crystal  case  functional  remark  shift of the vacuum level from the unmodified surface (against the potential deep in the slab) [eV]
(0001)-oriented GaN with NH2 (θ = 0.75) and NH3 (θ = 0.25) on separate top Ga atoms, after Cl-for-NH2 substitution at an areal density of 5.7 × 10¹⁴ cm⁻²  1.05 nm² surface cell  RPBE//r2SCAN+rVV10  the polar slab has an unscreened field  1.28